Calculated properties

Compound & Space group & Method & Remark & Result \\
\hline
ordered Si$_{0.5}$Ge$_{0.5}$ & Pmma & MS2 & - & bulk modulus 89 GPa \\
KAsF6 & R-3 & PBE & doubtful & hole mass (harmonic mean over directions) 8.498 m_e \\